Simulation summary

We ran r2SCAN+D4 on Tb4P3 (R-3m, No. 166) and found that its incompressibility is 69 GPa.